[r2SCAN] diffusion of the Ru vacancy along the Σ5 (210)[001] symmetric tilt grain boundary in CsCl-type RuAl (remark: not checked against measurements): segregation energy relative to the same defect in bulk RuAl (negative = favourable) = -0.48 eV
[rev-vdW-DF2//r²SCAN+rVV10] SiOCH, modeled as methylated amorphous SiO2 with 2.8 Si-CH3 and 1.4 OH per nm², reaction O-H* + SiH3(NiPr2) → O-SiH2(NiPr2)* + H2 (SiH3(NiPr2) = (diisopropylamino)silane), supercell area of 1.45 nm² (remark: r2SCAN+rVV10 missed its lab check on barriers; one patch of a glass that a learned potential made; the slab may have a lower form): energy barrier with respect to the adsorbed state = 1.58 eV, saddle-point energy relative to the isolated reactants = 0.89 eV
[r²SCAN-D4//ωB97X-D3(BJ)] gas-phase ion-pair formation e⁻ + HfI(NMe2)3 → HfI(NMe2)2⁺ + NMe2⁻ + e⁻ (remark: not checked against measurements): thermodynamic threshold (T = 0 K) = 9.57 eV
[ωB97M-V without VV10//ωB97X-D3(BJ)] gaseous YCl2(NHMe), name: dichloro(methylamido)yttrium (remark: not checked against measurements): rotationally averaged electronic polarisability in the static limit = 13.2 Å³
[r²SCAN+rVV10] (110)-oriented silicon in which every top surface atom carries one H atom, etch step (*Si)(*SiH)SiCl2 + Cl2(g) → (*SiH)SiCl3 + *SiCl (Cl2 breaking the Si-Si back bond; once the site has reacted with 1 HCl), in-plane cell area of 1.25 nm² (remark: so low a frequency is only rough): lower limit on the imaginary-mode frequency νi at the saddle point = 81 cm-1
[r2SCAN] nickel monoaluminide in Pm-3m, #221: a-axis length = 2.862 Å [measured: a = 2.887 Å (B2 (CsCl type), stoichiometric)]
[r²SCAN+rVV10] a-Al2O3 with 7.2 OH/nm², etch step *Al + *OH + HCl(g) → *Al-Cl + H2O(g) (HCl turning OH into H2O), cell area 1.11 nm² (remark: one patch of a glass that a learned potential made; the saddle covers only a later part of the step; the surface is metastable, as it has a lower form): aluminum-chlorine distance in the transition-state geometry, for the bond that forms = 2.80 Å, oxygen-hydrogen distance in the transition-state geometry, for the bond that forms = 1.04 Å, r(Cl-H) at the TS, bond broken = 1.87 Å, r(O-Al) at the TS, bond broken = 1.87 Å, lower bound on the imaginary frequency of the first-order saddle point = 126 cm-1
[r2SCAN] Ga-Zn-O in the amorphous phase (Ga:Zn at. ratio 1:1), Zn atom (with a share of the trapped electrons; neighbours O at 1.98, 2.00 and 2.00 Å; nearest metal Ga at 2.33 Å; 4.2 Å from the defect) at interstitial H (charge -1; as a hydroxyl; nearest metals Zn at 2.3 Å, Ga at 2.3 Å, Ga at 2.5 Å, Ga at 3.2 Å and Zn at 3.3 Å) (remark: such values missed their lab check; a learned potential made the glass; it may ionize in a larger cell; metals trap two of the electrons, and in HSE06 such forms are almost never as stable as charge +1; includes a lasting rearrangement of the glass): C_Q(⁶⁷Zn) = -13.2 MHz, EFG tensor asymmetry = 0.76
[HSE06] Ga vacancy near the interface of Al2O3 on GaN(0001), depth 1.6 Å in GaN, interface 2 = N-polar (000-1) GaN meeting Al2O3, 4 N nearest neighbours (remark: one site in one model; the defect moves or rebonds away from this site; this method missed its lab check): ε(+3/+2) − E_VBM, GaN = 1.04 eV, (+3/+2) charge transition level below the CBM of GaN = 2.17 eV, +3/+2 trap level above the valence band edge of amorphous Al2O3 = 2.50 eV, energy from the +3/+2 transition level up to the amorphous Al2O3 CBM = 2.94 eV, ε(+2/-1) − E_VBM, GaN = 1.47 eV, (+2/-1) charge transition level below the CBM of GaN = 1.74 eV
[LAK on r²SCAN geometries] a-In–Ga–Zn–O with cation ratio In:Ga:Zn = 1:3:6, O atom (bonded to 4 Zn; 2.96 Å from the defect) at an O vacancy (charge +2; the missing O was bonded to 4 Zn; nearest metals Zn at 2.2 Å, Zn at 2.3 Å, Zn at 2.5 Å, Zn at 2.6 Å and Zn at 2.7 Å) (remark: such values missed their lab check; a learned potential made the glass): C_Q(¹⁷O) = 3.26 MHz
[PBEsol + Boltzmann transport with a constant mean free path] hexagonal close-packed rhenium, relaxed using the r2SCAN functional (remark: the same calculation in r2SCAN missed its lab check; the lattice has imaginary phonons at 295 K in one or more functionals): Hall carrier density at 295 K from the absolute value of the average Hall coefficient = 12.9 ×10²² cm⁻³, ratio of Hall mobility to mean free path (in nm) at 295 K = 0.826 cm² V⁻¹ s⁻¹
[B2GP-PLYP-D3(BJ)//ωB97X-D3(BJ)] gas-phase dissociative electron attachment e⁻ + Te(OMe)2 → Te(OMe) + OCH3⁻ (remark: not checked against measurements): thermodynamic threshold (T = 0 K) = 0.86 eV
[r²SCAN + Boltzmann transport with electron-phonon scattering] hexagonal tungsten monocarbide in P-6m2, #187 (remark: this method missed its lab check): a-axis phonon-limited resistivity at 295 K = 12.7 μΩ-cm, ρph along the c axis at 295 K = 12.5 μΩ-cm, 295 K lattice-scattering resistivity ρph (harmonic mean over the three principal axes) = 12.6 μΩ-cm, electron mean free path at 295 K, ρλ/ρph = 22.4 nm
[rev-vdW-DF2] elementary step cyclo[C(CHCH3)CHCHCHCHCH]* + O* -> cyclo[C(CHCH2)CHCHCHCHCH]* + OH* on the Mo(321) surface (remark: not checked against measurements): ΔE_rxn (species adsorbed separately) = 0.29 eV
[RPBE] fcc elemental rhodium, substitutional tungsten (remark: the same calculation in PBEsol missed its lab check): relaxation volume = 1.7 Å³, strain derivative of the formation energy under tensile biaxial strain in the (111) plane = -38 meV/%, strain coefficient of the formation energy for uniaxial stress along [100], tension positive = -10 meV/%
[LC-ωPBE-D3(BJ)/SMD//B3LYP-D4 with no outer waters and a literature proton hydration energy] loss of H⁺ from [CrF(H2O)5]²⁺ to form [CrF(OH)(H2O)4]⁺ in aqueous solution (remark: the same calculation in ωB97M-V/SMD missed its lab check; the method's mean absolute error on like measurements is 4.1 log units): pK_a at 25 °C = 2.1
[PBEsol] tantalum heminitride in P-3m1, #164, randomly distributed substitutional O on N sites, defect-to-lattice-site ratio 12.1:100, corresponding to 36% of the nitrogen positions (remark: a cell changed shape, which a film might not allow): mass per unit volume = 16.0 g/cm³, volume change relative to the perfect crystal with the same number of lattice sites (uncertainty at least 0.5 percentage points) = -1.0 %
[ωB97X-D3(BJ)] gaseous POCl2, name: dichlorooxophosphorus: r(P-O) = 1.466 Å, P–Cl distance (center to ligand) = 2.022 Å, Cl-P-Cl bond angle = 103 degrees, Cl–P–O angle = 115 degrees
[r²SCAN+rVV10] BPSG oxide with atomic ratios B/Si = 3/14 and P/Si = 2/14 (simulation cell Si28B6P4O75), reaction P-O + NH3 → P-NH2 + H-O of one molecule with one P-O bond, at one 1.58 Å bond picked for a low transition state and for a low product, with the attacked P bonded to 4 O, and the leaving O to 1 P and 1 Si at an angle of 122° to the bond (remark: the glass is a bond-switching model; other bonds change too): ZPE correction to the energy of the reactant complex (relative to the isolated molecule and pristine glass) = 0.17 eV, zero-point energy correction to the reaction energy (relative to the free gas and the empty glass) = 0.10 eV
[ωB97M-V//ωB97X-D3(BJ)] gas-phase electron–TiCl2Br2 collision process yielding the TiCl2Br⁺ fragment ion, a neutral Br atom and 2 free electrons (remark: not checked against measurements): thermodynamic threshold (T = 0 K) = 11.94 eV
[PBEsol + dilute-defect thermodynamics] yttrium monosilicide in Cmcm, #63, Si excess of 0.2 at.% (remark: the same calculation in r2SCAN missed its lab check on diffusion in compounds; a lower path may exist): Q_eff (E_f + Em) for diffusion via Si vacancies, ∥ a, 300 °C = 7.77 eV, apparent a-axis diffusion activation energy at 300 °C, Si antisite–vacancy complex mechanism, formation plus migration = 2.31 eV, Q2V,eff (∥ a, 300 °C), E_f,2V + Em,2V = 5.65 eV, total effective diffusion barrier (formation + migration) for Si_i along [100] at 300 °C = 2.92 eV
[HSE06 on r²SCAN geometries] amorphous InGaZnO4 of low density (4.75 g/cm³), In atom (bonded to 4 O; to 5 O without the defect; 3.42 Å from the defect) at an O vacancy holding one H (charge +1; as H on metal; the missing O was bonded to 2 In and 1 Ga; nearest metals Ga at 1.7 Å, In at 2.1 Å, Zn at 3.3 Å, In at 3.4 Å and In at 3.6 Å) (remark: such values missed their lab check, which had only other elements; a learned potential made the glass; includes a lasting rearrangement of the glass): ¹¹⁵In quadrupolar coupling constant C_Q = 246 MHz
[transition-state theory on ωB97M-V//r²SCAN+rVV10] a-HfO2 (6.7 OH/nm²), reaction O-H* + MoO2Cl2 → O-MoOCl2(OH)*, supercell area 1.19 nm², p_gas = 10 Pa (remark: r2SCAN+rVV10 missed its lab check on sticking probabilities; a higher saddle may lie on the way; one patch of a glass that a learned potential made; the product can fall back, so it assumes a further step that takes 1 s; with estimated vibrations): log₁₀ of the net reaction rate per surface site (s⁻¹) at 150 °C, side reactions ignored = -2.9, log₁₀ of the net reaction rate per surface site (s⁻¹) at 250 °C, side reactions ignored = -2.2, log₁₀ of the net reaction rate per surface site (s⁻¹) at 350 °C, side reactions ignored = -2.1, log₁₀ of the net reaction rate per surface site (s⁻¹) at 450 °C, side reactions ignored = -3.4
[PW6B95-D3(BJ)//ωB97X-D3(BJ)] the reactant complex of the gas-phase abstraction ZnCl2 + H → ZnCl + HCl, doublet (remark: not checked against measurements): enthalpy relative to the separated reactants at 298 K = -9.5 kJ mol⁻¹